According to HSE06 with r²SCAN's spin-orbit shift, the Sb$_{2}$Te$_{3}$/GaSe vdW heterojunction has a calculated band gap E$_{g}$ of GaSe of 2.98 eV and a calculated band gap E$_{g}$ of Sb$_{2}$Te$_{3}$ of 0.718 eV.

At the HSE06 with r²SCAN's spin-orbit shift level, the MoSeTe/PtSeTe vdW heterojunction shows a calculated band gap E$_{g}$ of PtSeTe of 1.13 eV and a calculated band gap E$_{g}$ of MoSeTe of 1.59 eV.